LAK on r2SCAN geometries gives a Ga atom (bonded to 4 O; 2.97 Å from the defect) at interstitial H (charge -1; as a hydroxyl; nearest metals Zn at 2.4 Å, Zn at 2.5 Å, Ga at 2.5 Å, In at 2.8 Å and Ga at 3.0 Å) in amorphous In-Ga-Zn oxide (In:Ga:Zn = 2:1:3) (remark: such values missed their lab check; a learned potential made the glass; metals trap two of the electrons, and in HSE06 such forms are almost never as stable as charge +1; includes a lasting rearrangement of the glass) a quadrupole interaction constant C_Q of the ⁷¹Ga nucleus of 13.9 MHz.
HSE06 on r2SCAN geometries predicts that a Ga atom (bonded to 4 O; 3.72 Å from the defect) at interstitial H (charge +1; as a hydroxyl; nearest metals Zn at 2.4 Å, In at 2.5 Å, Zn at 2.5 Å, Ga at 2.6 Å and Zn at 2.7 Å) in In-Ga-Zn oxide (amorphous, 3:2:1 metal atomic ratio) (remark: such values missed their lab check; a learned potential made the glass) has a quadrupole interaction constant C_Q of the ⁷¹Ga nucleus of -19.7 MHz.
LAK on r2SCAN geometries gives a Ga atom (bonded to 4 O; 3.87 Å from the defect) at an O vacancy with one H 2.5 Å away (charge -1; as H on metal; the missing O was bonded to 1 Ga and 2 Zn; the metals nearest to the vacant site are Zn at 1.3 Å, Ga at 1.7 Å, Ga at 2.8 Å, Zn at 2.9 Å and Zn at 3.4 Å) in In-Ga-Zn oxide (amorphous, 1:3:6 metal atomic ratio) (remark: such values missed their lab check; a learned potential made the glass; metals trap two of the electrons, and in HSE06 such forms are almost never as stable as charge +1; the sign means little, as η is near 1) a quadrupole interaction constant C_Q of the ⁷¹Ga nucleus of -16.8 MHz.
LAK on r2SCAN geometries gives a Ga atom (neighbours O at 1.82, 1.87 and 1.94 Å; H at 1.57 Å; nearest metal Ga at 3.14 Å; 1.57 Å from the defect) at an O vacancy holding two H (charge +2; as one H on metal and a hydroxyl; the missing O was bonded to 2 Ga and 1 Zn; nearest metals Ga at 1.9 Å, Ga at 2.2 Å, Zn at 2.6 Å, Ga at 3.0 Å and Ga at 3.6 Å) in In-Ga-Zn oxide (amorphous, 1:4:1 metal atomic ratio) (remark: such values missed their lab check; a learned potential made the glass; the sign means little, as η is near 1) a quadrupole interaction constant C_Q of the ⁷¹Ga nucleus of -23.1 MHz and an EFG asymmetry parameter η of 0.91.
r²SCAN gives a Ga atom (neighbours O at 1.85, 1.85, 2.03 and 2.13 Å; H at 1.64 Å; nearest metal In at 3.03 Å; 1.64 Å from the defect) at an O vacancy holding one H (charge +1; as H on metal; the missing O was bonded to 3 In and 1 Ga; nearest metals Ga at 1.8 Å, In at 2.2 Å, In at 2.5 Å, In at 2.8 Å and In at 3.6 Å) in In-Ga-Zn oxide (amorphous, 10:1:1 metal atomic ratio) (remark: such values missed their lab check; a learned potential made the glass; the structure isn't a minimum in HSE06) a quadrupole interaction constant C_Q of the ⁷¹Ga nucleus of 17.1 MHz and an EFG asymmetry parameter η of 0.46.
HSE06 on r2SCAN geometries gives a Ga atom (bonded to 4 O; 2.52 Å from the defect) at interstitial H (charge -1; as a hydroxyl; nearest metals Ga at 2.5 Å, In at 2.7 Å, Ga at 2.7 Å, In at 2.9 Å and Ga at 3.1 Å) in In-Ga-Zn oxide (amorphous, 3:1:1 metal atomic ratio) (remark: such values missed their lab check; a learned potential made the glass; it may ionize in a larger cell; metals trap two of the electrons, and in HSE06 such forms are almost never as stable as charge +1; includes a lasting rearrangement of the glass) a quadrupole interaction constant C_Q of the ⁷¹Ga nucleus of -7.6 MHz.
HSE06 on r2SCAN geometries gives a Ga atom (bonded to 6 O; 3.56 Å from the defect) at interstitial H (charge -1; as H on metal; nearest metals Zn at 1.7 Å, Ga at 1.7 Å, Zn at 2.5 Å, Ga at 2.9 Å and Ga at 3.1 Å) in amorphous Ga-Zn oxide (Ga:Zn = 5:1) (remark: such values missed their lab check; a learned potential made the glass; usually not the lowest form at this charge) a quadrupole interaction constant C_Q of the ⁷¹Ga nucleus of 21.6 MHz.
HSE06 on r2SCAN geometries gives a Ga atom (bonded to 4 O at 1.84 to 1.89 Å) in amorphous Ga-Zn oxide (Ga:Zn = 1:1) (defect-free, quenched sample 6) (remark: such values missed their lab check; a learned potential made the glass; the sign means little, as η is near 1) a quadrupole interaction constant C_Q of the ⁷¹Ga nucleus of 12.5 MHz.
r²SCAN predicts that a Ga atom (bonded to 6 O; 3.71 Å from the defect) at an O vacancy (charge +2; the missing O was bonded to 1 In and 2 Ga; nearest metals Ga at 1.7 Å, Ga at 2.0 Å, In at 2.5 Å, Ga at 3.0 Å and Ga at 3.0 Å) in non-crystalline In-Ga oxide of metal composition In:Ga = 1:2 (remark: such values missed their lab check; a learned potential made the glass) has a quadrupole interaction constant C_Q of the ⁷¹Ga nucleus of -11.9 MHz and an EFG asymmetry parameter η of 0.62.
r²SCAN predicts that a Ga atom (bonded to 4 O; 3.38 Å from the defect) at an O vacancy (charge 0; the missing O was bonded to 1 In and 2 Ga; nearest metals Ga at 1.5 Å, In at 1.8 Å, Ga at 2.3 Å, Ga at 3.2 Å and Ga at 3.4 Å) in amorphous In-Ga oxide (In:Ga = 1:5) (remark: such values missed their lab check; a learned potential made the glass) has a quadrupole interaction constant C_Q of the ⁷¹Ga nucleus of 12.1 MHz and an EFG asymmetry parameter η of 0.67.
HSE06 on r2SCAN geometries gives a Ga atom (bonded to 4 O; 3.69 Å from the defect) at an O vacancy with one H 2.2 Å away (charge -1; as H on metal; the missing O was bonded to 2 Ga and 1 Zn; the metals nearest to the vacant site are Ga at 1.6 Å, Ga at 1.6 Å, Zn at 2.1 Å, Ga at 3.2 Å and Zn at 3.4 Å) in a-InGaZnO4 obtained at a quenching rate of 3 K ps⁻¹ (remark: such values missed their lab check; a learned potential made the glass; metals trap two of the electrons, and in HSE06 such forms are almost never as stable as charge +1) a quadrupole interaction constant C_Q of the ⁷¹Ga nucleus of -21.5 MHz.
r²SCAN gives a Ga atom (bonded to 4 O; to 5 O without the defect; 2.46 Å from the defect) at an O vacancy (charge +2; the missing O was bonded to 3 Ga; nearest metals Ga at 1.7 Å, Ga at 1.9 Å, Ga at 2.5 Å, Ga at 3.3 Å and Zn at 3.3 Å) in amorphous Ga-Zn oxide (Ga:Zn = 2:1) (remark: such values missed their lab check; a learned potential made the glass; includes a lasting rearrangement of the glass) a quadrupole interaction constant C_Q of the ⁷¹Ga nucleus of 34.0 MHz and an EFG asymmetry parameter η of 0.13.